First-principles data

DFT (r2SCAN) gives Ta<sub>6</sub>MnIn (Pm-3) an incompressibility of 179 GPa. DFT (r2SCAN) predicts that Y<sub>4</sub>Rh<sub>3</sub>Au (P4/mmm) has a λ<sub>dip</sub> (reflectance) of 490 nm and a R at the reflectance dip of 32 %.